Compound	Symmetry	System	Method	Result
Ca2Cu2Ga	Immm	-	LDA	heat of formation -0.3 eV per atom
BaSrPt	F-43m	cobalt substituting for platinum (Co_Pt), 1-in-8 replacement	r2SCAN+rVV10	theoretical gap between the highest occupied and lowest unoccupied levels 0.000 eV
Ca2Pd3Sn2	R3m	sodium substituting for calcium (Na_Ca) (11-fold site), dopant: Na, 12.5%	LDA	average DOS within approximately ±0.4 eV of the Fermi level 0.513 states/eV per atom
Ag2Sn(100) slab	I4/mmm	slab thickness = 7.3 Å	PBEsol	surface energy γ 0.8 J/m²